First-principles data

an estimate of Ce³⁺'s light (r2SCAN+U ΔSCF and a learned potential's force constants) run on Sr4PI5 [C2/m] finished: estimated ΔE_Stokes(Ce³⁺) = 0.22 eV, estimated bandwidth of each component of the Ce³⁺ emission doublet at 300 K = 182 meV